{"compound": "(110) 180° domain wall in tetragonal PbTiO3", "system": "held at its room-temperature lattice", "method": "r2SCAN+rVV10", "remark": "not checked against measurements", "theoretical band gap E_g (of a single domain, on the supercell's k-mesh) [eV]": 2.03, "theoretical band gap E_g (with the walls, on the supercell's k-mesh) [eV]": 2.05, "valence-band edge shift with respect to the single domain [eV]": -0.04, "CBO relative to a single domain [eV]": -0.02}
{"compound": "amorphous In-Ga-Zn-O (In:Ga:Zn = 2:1:3)", "system": "O atom (bonded to 2 In and 2 Zn; 2.75 Å from the defect) at an O vacancy (charge +2; the missing O was bonded to 2 In and 1 Zn; nearest metals Zn at 2.1 Å, In at 2.2 Å, In at 2.3 Å, In at 3.3 Å and Zn at 3.5 Å)", "method": "LAK on r2SCAN geometries", "remark": "such values missed their lab check; a learned potential made the glass", "NQCC C_Q for ¹⁷O [MHz]": -1.41}